germanium-antimony-tellurium-selenium glass (13 at.% Ge, 5 at.% Sb, 71.3 at.% Te and 10.7 at.% Se) by HSE (remark: a learned potential made the glass) -> calculated band gap Eg excluding band-tail states 1.330 eV
germanium-tellurium glass (32 at.% Ge and 68 at.% Te) by HSE (remark: a learned potential made the glass) -> calculated band gap Eg excluding band-tail states 1.228 eV
germanium-antimony-tellurium glass (25 at.% Ge, 9 at.% Sb and 66 at.% Te) by HSE (remark: a learned potential made the glass) -> calculated band gap Eg excluding band-tail states 1.195 eV
amorphous Si14Ge5Te59.1Se21.9 by HSE (remark: a learned potential made the glass) -> calculated band gap Eg excluding band-tail states 1.545 eV
germanium-selenium-sulfur glass (26 at.% Ge, 37 at.% Se and 37 at.% S) by HSE (remark: a learned potential made the glass) -> calculated band gap Eg excluding band-tail states 2.694 eV
antimony-tellurium-selenium glass (16 at.% Sb, 43.7 at.% Te and 40.3 at.% Se) by HSE (remark: a learned potential made the glass) -> calculated band gap Eg excluding band-tail states 1.366 eV
germanium-silicon-tellurium-selenium glass (34 at.% Ge, 10 at.% Si, 16.8 at.% Te and 39.2 at.% Se) by r2SCAN+D3 (remark: a learned potential made the glass) -> calculated band gap Eg excluding band-tail states 1.416 eV
arsenic-antimony-sulfur glass (23 at.% As, 21 at.% Sb and 56 at.% S) by r2SCAN+D3 (remark: a learned potential made the glass) -> calculated band gap Eg excluding band-tail states 1.910 eV
arsenic-antimony-selenium glass (37 at.% As, 8 at.% Sb and 55 at.% Se) by HSE (remark: a learned potential made the glass) -> calculated band gap Eg excluding band-tail states 2.017 eV
amorphous Ge35Si20S45 by HSE (remark: a learned potential made the glass) -> calculated band gap Eg excluding band-tail states 2.223 eV
germanium-arsenic-selenium glass (6 at.% Ge, 19 at.% As and 75 at.% Se) by r2SCAN+D3 (remark: a learned potential made the glass) -> calculated band gap Eg excluding band-tail states 1.628 eV
germanium-silicon-tellurium-sulfur glass (38 at.% Ge, 16 at.% Si, 16.6 at.% Te and 29.4 at.% S) by HSE (remark: a learned potential made the glass) -> calculated band gap Eg excluding band-tail states 1.649 eV
germanium-antimony-sulfur glass (29 at.% Ge, 9 at.% Sb and 62 at.% S) by HSE (remark: a learned potential made the glass) -> calculated band gap Eg excluding band-tail states 2.764 eV
germanium-silicon-selenium-sulfur glass (30 at.% Ge, 10 at.% Si, 11.4 at.% Se and 48.6 at.% S) by r2SCAN+D3 (remark: a learned potential made the glass) -> calculated band gap Eg excluding band-tail states 2.118 eV
gallium-antimony-tellurium glass (9 at.% Ga, 12 at.% Sb and 79 at.% Te) by r2SCAN+D3 (remark: a learned potential made the glass) -> calculated band gap Eg excluding band-tail states 0.863 eV
silicon-arsenic-tellurium-selenium glass (9 at.% Si, 16 at.% As, 30 at.% Te and 45 at.% Se) by HSE (remark: a learned potential made the glass) -> calculated band gap Eg excluding band-tail states 1.862 eV